Computed values

Crystal  Case  Theory  Remark  Result
Al diffusion along the Σ13 (510)[001] symmetric tilt grain boundary in fcc Cu  -  RPBE  the same calculation in r2SCAN missed its lab check  energy of substitutional Al above the most favourable Al configuration there 0.00 eV; excess energy of the Al_Cu–V_Cu defect complex over the most favorable Al state there 0.25 eV; energy of the Al interstitial/interstitialcy relative to the lowest-energy Al configuration there 0.21 eV
Al diffusion along the coincidence interface of Cu(111) with Ti(0001)  matched at 4:3 surface cells, rotated by 30°, Ti strained by -0.6% and -0.6%  r²SCAN  this method missed its lab check; an idealized interface  energy of substitutional Al above the most favourable Al configuration there 0.00 eV; excess energy of the Al_Cu–V_Cu defect complex over the most favorable Al state there 0.60 eV
grain-boundary diffusion of Al in the fcc Rh Σ5 (001) twist boundary  -  GGA-PBEsol  the same calculation in r2SCAN missed its lab check  energy of substitutional Al above the most favourable Al configuration there 0.00 eV; excess energy of the Al_Rh–V_Rh defect complex over the most favorable Al state there 1.21 eV; energy of the Al interstitial/interstitialcy relative to the lowest-energy Al configuration there 1.41 eV
interfacial diffusion of Al along the N-terminated Rh(111)–TiN(111) coincidence boundary  matched at 16:13 surface cells, rotated by 13.9°, TiN strained by -0.4% and -0.4%  RPBE  the same calculation in r2SCAN missed its lab check; an idealized interface  energy of substitutional Al above the most favourable Al configuration there 0.00 eV; excess energy of the Al_Rh–V_Rh defect complex over the most favorable Al state there 0.25 eV
Al diffusion along the coincidence interface of Cu(111) with two sheets of graphene  matched at 12:13 surface cells, rotated by 16.1°, graphene strained by -1.5% and -1.5%  r2SCAN+rVV10  the same calculation in r2SCAN missed its lab check; an idealized interface  energy of substitutional Al above the most favourable Al configuration there 0.00 eV; excess energy of the Al_Cu–V_Cu defect complex over the most favorable Al state there 0.96 eV; energy of the Al interstitial/interstitialcy relative to the lowest-energy Al configuration there 0.92 eV
Al diffusion along the Σ13 (31-40)[0001] symmetric tilt grain boundary in hcp Ru  -  RPBE  the same calculation in r2SCAN missed its lab check  energy of substitutional Al above the most favourable Al configuration there 0.00 eV; excess energy of the Al_Ru–V_Ru defect complex over the most favorable Al state there 1.14 eV; energy of the Al interstitial/interstitialcy relative to the lowest-energy Al configuration there 1.74 eV